| Formula | Symmetry | Method | Remark | Result |
|---|---|---|---|---|
| YRu$_2$Ga$_2$B | P4/mmm, #123 | r²SCAN | metallic, and in good metals electrons carry most of the heat | electronic thermal conductivity by Wiedemann Franz at 300 K 28 W/(m K); bulk over shear modulus 1.65; longitudinal sound speed 6.13 km/s; transverse sound speed 3.55 km/s; mean sound speed 3.94 km/s; Debye temperature 469 K; minimum lattice thermal conductivity 1.2 W/(m K) |
| Cs$_3$TlU$_2$Se$_6$ | C2/m, #12 | r2SCAN+rVV10 | - | electrons per atom (filled shells, Cs 5p) 6.0; band centre from the valence band top (filled shells, Cs 5p) -9.13 eV; electrons per atom (filled shells, Tl 6s) 1.9; band centre from the valence band top (filled shells, Tl 6s) -4.53 eV; electrons per atom (filled shells, Tl 6p) 1.0; electrons per atom (filled shells, U 6d) 2.3 |
| Y$_5$Au$_4$Zn | P4/mmm, #123 | r²SCAN | - | permittivity at 633 nm (ε1) -2.7; permittivity at 633 nm (ε2) 8.6 |
| Ba$_4$Rh$_2$Ag$_5$ | P2/m, #10 | r²SCAN | - | mean interband ε2 from 800 to 2500 nm 20 |
| Nb$_2$Ni$_3$S$_8$ | Pbam, #55 | r²SCAN | - | bulk over shear modulus 1.19; longitudinal sound speed 4.30 km/s; transverse sound speed 2.71 km/s; mean sound speed 2.98 km/s; Debye temperature 333 K; minimum lattice thermal conductivity 0.76 W/(m K) |
| LiSnN | C2/m, #12 | r2SCAN+rVV10 | - | calculated band gap with spin-orbit coupling 0.00 eV |
| Ca$_6$Ga$_2$Sb | Immm, #71 | r²SCAN | - | states at the Fermi level 0.46 per eV per atom |
| La8As3NSe4 | R-3m | r2SCAN+rVV10 | - | field gradient Vzz (As) -0.89 ×10²¹ V/m²; field gradient's asymmetry (As) 0.91; quadrupole coupling size (As) 6.67 MHz; highest NQR line (As) 3.77 MHz; field gradient Vzz (N) 0.26 ×10²¹ V/m²; field gradient's asymmetry (N) 0.00 |
| Sc3Pd2In3 | P-62m | r²SCAN | - | quadrupole coupling size (Pd) 145 MHz; highest NQR line (Pd) 43.4 MHz; field gradient Vzz (In) -10.1 ×10²¹ V/m²; field gradient's asymmetry (In) 0.49; quadrupole coupling size (In) 188 MHz; highest NQR line (In) 30.7 MHz |
| NaLiO | P4/nmm, #129 | r²SCAN | - | formation energy -1.66 eV/atom |
| Sr$_2$ZnUO$_6$ | P2$_1$/c, #14 | r²SCAN | - | bulk over shear modulus 2.78; longitudinal sound speed 5.22 km/s; transverse sound speed 2.57 km/s; mean sound speed 2.89 km/s; Debye temperature 358 K; minimum lattice thermal conductivity 1.0 W/(m K) |
| Zr$_6$CON$_2$ | R3, #146 | r²SCAN | - | resistivity times mean free path along worst axis 26.2 ×10⁻¹⁶ Ω m² |